DFT results

Pb<sub>4</sub>CdTe<sub>3</sub>Se<sub>2</sub> (C2/m, no. 12)
functional: GFN1-xTB (tight binding)
remark: doubtful: the cell and its end members may not have kept one structure
mixing enthalpy with respect to I4/m Pb<sub>4</sub>CdTe<sub>5</sub> and I4/m Pb<sub>4</sub>CdSe<sub>5</sub>: 12.86 meV/atom

Pb4CdTeSe4 (I4/m)
functional: GFN1-xTB (tight binding)
remark: doubtful: the cell and its end members may not have kept one structure
mixing enthalpy with respect to I4/m Pb<sub>4</sub>CdTe<sub>5</sub> and I4/m Pb<sub>4</sub>CdSe<sub>5</sub>: 3.856 meV/atom